First-principles data

TaCuAl2 (#119)
functional: EAM (force field)
remark: doubtful: it relaxed to a cell whose proportions differ from the given one's by over 8%
C11: 112.0 GPa
C12: 154.3 GPa
C13: 118.7 GPa
C33: 133.5 GPa
C44: 61.24 GPa

Co (Im-3m)
functional: GGA-PBEsol
remark: doubtful: the cell is unstable against strain in DFT
C11: 196.9 GPa
C12: 243.5 GPa
C44: 150.5 GPa

Na2TaNbO6 (#148)
functional: SevenNet-0 (machine-learned potential)
C11: 230.9 GPa
C12: 79.43 GPa
C13: 83.77 GPa
C33: 222.9 GPa
C44: -7.59 GPa

MgTe3 (#113)
functional: GGA-PBEsol
C11: 68.00 GPa
C12: 38.02 GPa
C13: 11.65 GPa
C33: 26.04 GPa
C44: -0.18 GPa